Simulation summary

Compound & Space group & System & Method & Remark & Result \\
\hline
Li4Cl3Br & Pm-3m, no. 221 & silver substitutional on lithium (Ag_Li) (next to 6 Cl), 1 in 16 & SCAN & doubtful: it includes the strain energy of another functional's geometry & substitution energy 3.11 eV \\
Zr8C3N2 & C2/m, no. 12 & phosphorus substitutional on carbon (P_C) (site 2 of 2), 1 in 6 & hybrid DFT (HSE06) & - & density of states within about 0.4 eV of the Fermi level 0.357 states/eV per atom \\